- an O vacancy in amorphous In-Ga-Zn oxide (In:Ga:Zn = 4:1:1), mean over samples, Fermi level at the conduction band minimum, against ½O2: hybrid DFT (HSE06) (remark: a learned potential made the glass; not checked against measurements) ΔE_f(min) + ΔE_m(long-range) for charge state +2 2.88 eV
- hydrogen interstitial defect in amorphous In-Ga-Zn oxide of metal composition In:Ga:Zn = 1:3:6, simulation cell of 154 atoms, sample ID 1, Fermi level at the conduction band bottom, energies vs. ½H2: DFT (r2SCAN) (remark: a learned potential made the glass; the activation energy is too high, to judge by measurements) ΔE_f(min) + ΔE_m(long-range) for charge state +1 0.26 eV
- interstitial H in amorphous In-Ga oxide (In:Ga = 1:2), 180-atom sample no. 4, Fermi level at the conduction band minimum, against ½H2: HISS (remark: a learned potential made the glass; the activation energy is too high, to judge by measurements) ΔE_f(min) + ΔE_m(long-range) for charge state +1 0.85 eV
- O-vacancy defect in a-In-Ga-Zn-O of metal composition In:Ga:Zn = 3:1:1 (atomic), simulation cell of 168 atoms, sample ID 2, Fermi level at the conduction band bottom, energies vs. ½O2: hybrid DFT (HSE06) (remark: a learned potential made the glass; not checked against measurements) ΔE_f(min) + ΔE_m(long-range) for charge state +2 2.62 eV
- interstitial H in amorphous In-Ga-Zn oxide (In:Ga:Zn = 5:1:6), 162-atom sample no. 4, Fermi level at the conduction band minimum, against ½H2: DFT (r2SCAN) (remark: a learned potential made the glass; the activation energy is too high, to judge by measurements) ΔE_f(min) + ΔE_m(long-range) for charge state +1 -0.13 eV
- an O vacancy in amorphous In-Zn oxide (In:Zn = 1:2), 156-atom sample no. 6, Fermi level at the conduction band minimum, against ½O2: DFT (r2SCAN) (remark: a learned potential made the glass; not checked against measurements) ΔE_f(min) + ΔE_m(long-range) for charge state +2 3.10 eV
- O-vacancy defect in a-In-Ga-Zn-O of metal composition In:Ga:Zn = 1:1:2 (atomic), simulation cell of 162 atoms, sample ID 8, Fermi level at the conduction band bottom, energies vs. ½O2: hybrid DFT (HSE06) (remark: a learned potential made the glass; not checked against measurements; corrected for the glass's own relaxation) ΔE_f(min) + ΔE_m(long-range) for charge state +2 3.52 eV
- interstitial H in amorphous In-Ga-Zn oxide (In:Ga:Zn = 1:4:1), 174-atom sample no. 3, Fermi level at the conduction band minimum, against ½H2: hybrid DFT (HSE06) (remark: a learned potential made the glass; the activation energy is too high, to judge by measurements) ΔE_f(min) + ΔE_m(long-range) for charge state +1 0.94 eV
- hydrogen interstitial in melt-quenched amorphous InGaZnO4 (270 K/ps), simulation cell of 168 atoms, sample ID 8, Fermi level at the conduction band bottom, energies vs. ½H2: HISS (remark: a learned potential made the glass; the activation energy is too high, to judge by measurements; the highest saddle's energy is only estimated) ΔE_f(min) + ΔE_m(long-range) for charge state +1 0.65 eV
- interstitial hydrogen in amorphous gallium zinc oxide (Ga:Zn = 5:1), simulation cell of 174 atoms, sample ID 2, Fermi level at the conduction band bottom, energies vs. ½H2: HISS (remark: a learned potential made the glass; the activation energy is too high, to judge by measurements) ΔE_f(min) + ΔE_m(long-range) for charge state +1 1.33 eV
- O-vacancy defect in an a-In-Ga-O film composition of In:Ga = 2:1 (atomic), simulation cell of 180 atoms, sample ID 4, Fermi level at the conduction band bottom, energies vs. ½O2: DD-PBE0 (remark: a learned potential made the glass; not checked against measurements) ΔE_f(min) + ΔE_m(long-range) for charge state +2 3.68 eV
- O-vacancy defect in an a-In-Zn-O film composition of In:Zn = 1:3 (atomic), simulation cell of 153 atoms, sample ID 6, Fermi level at the conduction band bottom, energies vs. ½O2: hybrid DFT (HSE06) (remark: a learned potential made the glass; not checked against measurements; corrected for the glass's own relaxation) ΔE_f(min) + ΔE_m(long-range) for charge state +2 2.98 eV
- interstitial hydrogen in amorphous indium zinc oxide (In:Zn = 2:1), simulation cell of 168 atoms, sample ID 2, Fermi level at the conduction band bottom, energies vs. ½H2: HSE06 (relaxed in HSE06) (remark: a learned potential made the glass; the activation energy is too high, to judge by measurements) ΔE_f(min) + ΔE_m(long-range) for charge state +1 -0.18 eV
- hydrogen interstitial defect in amorphous In-Ga-Zn oxide of metal composition In:Ga:Zn = 1:2:1, simulation cell of 171 atoms, sample ID 1, Fermi level at the conduction band bottom, energies vs. ½H2: DFT (r2SCAN) (remark: a learned potential made the glass; the activation energy is too high, to judge by measurements) ΔE_f(min) + ΔE_m(long-range) for charge state +1 0.38 eV
- O-vacancy defect in a-In-Ga-Zn-O of metal composition In:Ga:Zn = 2:1:1 (atomic), simulation cell of 171 atoms, sample ID 8, Fermi level at the conduction band bottom, energies vs. ½O2: DD-PBE0 (remark: a learned potential made the glass; not checked against measurements) ΔE_f(min) + ΔE_m(long-range) for charge state +2 4.04 eV
- interstitial hydrogen in amorphous indium gallium oxide (In:Ga = 1:5), simulation cell of 180 atoms, sample ID 7, Fermi level at the conduction band bottom, energies vs. ½H2: HSE06 (relaxed in HSE06) (remark: a learned potential made the glass; the activation energy is too high, to judge by measurements) ΔE_f(min) + ΔE_m(long-range) for charge state +1 0.86 eV
- interstitial H in amorphous Ga2O3, 180-atom sample no. 3, Fermi level at the conduction band minimum, against ½H2: HSE06 (relaxed in HSE06) (remark: a learned potential made the glass; the activation energy is too high, to judge by measurements) ΔE_f(min) + ΔE_m(long-range) for charge state +1 1.16 eV
- interstitial hydrogen in amorphous gallium zinc oxide (Ga:Zn = 1:5), simulation cell of 150 atoms, sample ID 1, Fermi level at the conduction band bottom, energies vs. ½H2: HSE06 (relaxed in HSE06) (remark: a learned potential made the glass; the activation energy is too high, to judge by measurements) ΔE_f(min) + ΔE_m(long-range) for charge state +1 0.56 eV
- O-vacancy defect in an a-In-Ga-O film composition of In:Ga = 1:1 (atomic), simulation cell of 180 atoms, sample ID 6, Fermi level at the conduction band bottom, energies vs. ½O2: HISS (remark: a learned potential made the glass; not checked against measurements) ΔE_f(min) + ΔE_m(long-range) for charge state +2 4.25 eV
- hydrogen interstitial defect in amorphous In-Ga-Zn oxide of metal composition In:Ga:Zn = 2:1:3, simulation cell of 162 atoms, sample ID 5, Fermi level at the conduction band bottom, energies vs. ½H2: HISS (remark: a learned potential made the glass; the activation energy is too high, to judge by measurements; the highest saddle's energy is only estimated) ΔE_f(min) + ΔE_m(long-range) for charge state +1 0.49 eV
- hydrogen interstitial defect in amorphous In-Ga-Zn oxide of metal composition In:Ga:Zn = 4:2:3, simulation cell of 168 atoms, sample ID 4, Fermi level at the conduction band bottom, energies vs. ½H2: hybrid DFT (HSE06) (remark: a learned potential made the glass; the activation energy is too high, to judge by measurements) ΔE_f(min) + ΔE_m(long-range) for charge state +1 0.24 eV
- O-vacancy defect in a-In-Ga-Zn-O of metal composition In:Ga:Zn = 1:1:4 (atomic), simulation cell of 156 atoms, sample ID 3, Fermi level at the conduction band bottom, energies vs. ½O2: DD-PBE0 (remark: a learned potential made the glass; not checked against measurements; the highest saddle's energy is only estimated) ΔE_f(min) + ΔE_m(long-range) for charge state +2 4.70 eV
- V_O in a-In2O3, simulation cell of 180 atoms, sample ID 1, Fermi level at the conduction band bottom, energies vs. ½O2: DFT (r2SCAN) (remark: a learned potential made the glass; not checked against measurements; the highest saddle's energy is only estimated; corrected for the glass's own relaxation; a lower path may be missing) ΔE_f(min) + ΔE_m(long-range) for charge state +2 1.75 eV
- O-vacancy defect in an a-In-Zn-O film composition of In:Zn = 1:5 (atomic), simulation cell of 150 atoms, sample ID 5, Fermi level at the conduction band bottom, energies vs. ½O2: HSE06 (relaxed in HSE06) (remark: a learned potential made the glass; not checked against measurements; the highest saddle's energy is only estimated) ΔE_f(min) + ΔE_m(long-range) for charge state +2 3.61 eV
- an O vacancy in amorphous Ga-Zn oxide (Ga:Zn = 1:1), 162-atom sample no. 3, Fermi level at the conduction band minimum, against ½O2: HSE06 (relaxed in HSE06) (remark: a learned potential made the glass; not checked against measurements) ΔE_f(min) + ΔE_m(long-range) for charge state +2 4.83 eV
- interstitial hydrogen in amorphous gallium zinc oxide (Ga:Zn = 1:2), simulation cell of 156 atoms, sample ID 6, Fermi level at the conduction band bottom, energies vs. ½H2: hybrid DFT (HSE06) (remark: a learned potential made the glass; the activation energy is too high, to judge by measurements; a lower path may be missing) ΔE_f(min) + ΔE_m(long-range) for charge state +1 0.81 eV
- interstitial H in amorphous Ga-Zn oxide (Ga:Zn = 2:1), 168-atom sample no. 1, Fermi level at the conduction band minimum, against ½H2: DFT (r2SCAN) (remark: a learned potential made the glass; the activation energy is too high, to judge by measurements) ΔE_f(min) + ΔE_m(long-range) for charge state +1 0.86 eV
- an O vacancy in amorphous In-Ga-Zn oxide (In:Ga:Zn = 2:3:1), 174-atom sample no. 8, Fermi level at the conduction band minimum, against ½O2: HSE06 (relaxed in HSE06) (remark: a learned potential made the glass; not checked against measurements; the highest saddle's energy is only estimated; corrected for the glass's own relaxation) ΔE_f(min) + ΔE_m(long-range) for charge state +2 3.49 eV
- interstitial H in amorphous In-Ga-Zn oxide (In:Ga:Zn = 3:2:1), 174-atom sample no. 8, Fermi level at the conduction band minimum, against ½H2: HSE06 (relaxed in HSE06) (remark: a learned potential made the glass; the activation energy is too high, to judge by measurements) ΔE_f(min) + ΔE_m(long-range) for charge state +1 0.17 eV